Simulation summary

| compound | symmetry | system | functional | remark | result |
|---|---|---|---|---|---|
| 3R-NbS2 | R3m | sheet, 4 layers | PBE+D3(BJ) | - | electronic density of states near the Fermi level (within about 0.2 eV) 0.852 states/eV per atom |
| Al2Cu (001) surface | P2/m | d_slab = 13.1 Å | PBEsol | - | electronic density of states near the Fermi level (within about 0.2 eV) 0.369 states/eV per atom |
| orthorhombic MnP (001) surface | Pnma | d_slab = 5.9 Å | PBE | - | electronic density of states near the Fermi level (within about 0.2 eV) 0.808 states/eV per atom; spin polarisation in the vicinity of the Fermi level -36.92 %; maximum local spin moment 2.355 μ_B |
| AgAl | I4_1/amd | - | WC | - | electronic density of states near the Fermi level (within about 0.2 eV) 0.355 states/eV per atom; Fermi-surface average of vF 10.33 10⁵ m/s |
| FeCoNi | - | (100)-oriented film, ~12 Å thick ({0001} of the parent hexagonal lattice), outermost Co replaced by Pt | PBEsol | - | electronic density of states near the Fermi level (within about 0.2 eV) 1.125 states/eV per atom; spin polarisation in the vicinity of the Fermi level -12.22 %; maximum local spin moment 2.234 μ_B |
| PtIn2 (111) surface | Fm-3m | d_slab = 3.7 Å | PBEsol | doubtful | electronic density of states near the Fermi level (within about 0.2 eV) 0.659 states/eV per atom |
| GaAlNAs | P3m1 | - | r2SCAN | - | electronic density of states near the Fermi level (within about 0.2 eV) 0.127 states/eV per atom |
| AsNbS4 | Cm | sheet, 2 layers | LDA | doubtful | electronic density of states near the Fermi level (within about 0.2 eV) 0.155 states/eV per atom |
| Ag2Cd (001) surface | Immm | d_slab = 9.0 Å | optB88-vdW | - | electronic density of states near the Fermi level (within about 0.2 eV) 0.272 states/eV per atom |
| ordered Ta0.25Nb0.75Ru | - | (010)-oriented film, slab thickness of about 12 Å, indexed in the ordered cell, Nb atoms nearest the surface replaced with V | rev-vdW-DF2 | - | electronic density of states near the Fermi level (within about 0.2 eV) 0.924 states/eV per atom |
| ordered Hf0.5Zr0.5N (11-20) surface | P-6m2 | d_slab = 4.7 Å | vdW-DF-C09 | - | electronic density of states near the Fermi level (within about 0.2 eV) 0.629 states/eV per atom |
| fcc Cu (001) surface | - | d_slab = 8.9 Å | PBE | - | electronic density of states near the Fermi level (within about 0.2 eV) 0.279 states/eV per atom |